Computed values

[r2SCAN+U] La₄NiMnTi₂O₁₂ (P1̄, No. 2), neutral Ti vacancy defect (VTi): change of the net moment by a vacancy = 0.00 μB
[r2SCAN] BaNi₂Al₃ (Cmcm, No. 63): bulk modulus = 89 GPa